CaScAu₂ (space group No. 123); r²SCAN; field gradient Vzz (Ca): -1.83 ×10²¹ V/m²; field gradient's asymmetry (Ca): 0.00; quadrupole coupling size (Ca): 1.81 MHz; highest NQR line (Ca): 0.387 MHz; field gradient Vzz (Sc): 0.89 ×10²¹ V/m²; field gradient's asymmetry (Sc): 0.00